Simulation summary

SevenNet-0 (machine-learned potential) run on MgSiN2 (magnesium silicon nitride) [P3m1], neutral vacancy on the silicon sublattice, 36-atom cell, from the pure elements finished: formation energy = 6.93 eV
SevenNet-0 (machine-learned potential) run on Hf2TiCN2 [P3m1] finished: formation energy = -1.54 eV per atom
LDA run on NbO2 [C2/m], (100) surface, 12.4 Å film (remark: doubtful: it includes the strain energy of another functional's geometry) finished: surface energy = 1.72 J/m²
PBEsol run on LiAlO2 (lithium aluminum oxide) [P4_12_12], cadmium atom occupying a lithium lattice site, 12.5% Cd finished: lattice constant a = 5.252 Å, lattice constant c = 6.396 Å, mean distance from the doped site to its 4 nearest neighbours = 2.294 Å, change in volume per atom = 5.200 %
SCAN run on Mo3SeS5 [Cm], freestanding sheet, 2 layers (remark: doubtful) finished: ionization energy = 5.27 eV
LDA run on 3R-molybdenum diselenide, freestanding sheet, 2 layers finished: cleavage energy = 0.32 J/m²
SevenNet-l3i5 (machine-learned potential) run on ZnCd3S3Se [Pm], lithium atom occupying a zinc lattice site, 1 in 4 finished: substitution energy = -0.22 eV
r²SCAN run on Mg2Zn3CdO6 [Cm] finished: density = 4.997 g/cm³, mean distance to the nearest neighbour = 1.982 Å, lattice constant a = 12.07 Å, lattice constant b = 3.301 Å, lattice constant c = 7.794 Å, β of the conventional cell = 104.1 °